Calculated properties

crystal; case; functional; remark; result
SiO2 glass; reaction Si-O + H2S → Si-SH + H-O of one molecule with one Si-O bond, initial state with the molecule next to one 1.64 Å bond chosen for a low-lying TS, where the attacked Si has 4 O neighbors and the leaving O has 2 Si, at 128° to that bond; r2SCAN+rVV10; a learned potential made the glass; "d(Si–O) between the attacked and leaving atoms 1.64 Å; distance from the molecule-derived S to the attacked Si site 3.57 Å; internuclear distance r from the transferred H to the S of the attacking molecule 1.34 Å; distance between the leaving O and the transferred H 2.75 Å"
amorphous organosilicate dielectric (SiCOH) averaging 0.67 methyl groups per silicon atom (simulated as Si27C18O45H54); reaction Si-O + HBr → Si-Br + H-O of one molecule with one Si-O bond, before reaction, with the molecule sitting by one 1.62 Å bond taken as typical, where the attacked silicon bonds to 3 O and 1 C and the departing oxygen bridges 2 Si at 150°; r2SCAN+rVV10; the glass is a bond-switching model; "d(Si–O) between the attacked and leaving atoms 1.62 Å; distance from the molecule-derived Br to the attacked Si site 5.55 Å; internuclear distance r from the transferred H to the Br of the attacking molecule 1.43 Å; distance between the leaving O and the transferred H 3.45 Å"
OH-containing amorphous SiO2 (OH/Si molar ratio 1/6, cell composition Si36O75H6); reaction Si-O + HF → Si-F + H-O of one molecule with one Si-O bond, at one 1.62 Å bond picked for a low product, with the attacked Si bonded to 4 O, and the leaving O to 2 Si at an angle of 138° to the bond, in the product; r2SCAN+rVV10; the glass is a bond-switching model; "d(Si–O) between the attacked and leaving atoms 3.14 Å; distance from the molecule-derived F to the attacked Si site 1.59 Å; internuclear distance r from the transferred H to the F of the attacking molecule 2.89 Å; distance between the leaving O and the transferred H 0.97 Å"